Computed values

Q: What does r²SCAN give for a (11-20) slab of Ga2Al2NP3 in R3m (t_film = 7.3 Å)?
A: The mean NN distance is 2.143 Å, the distance between the top and bottom atomic planes of the slab is 6.302 Å and the shortest interatomic distance is 1.805 Å.

Q: What does r²SCAN give for Ga4Se3STe2 in Cm?
A: The V/N is 28.3 Å³ per atom.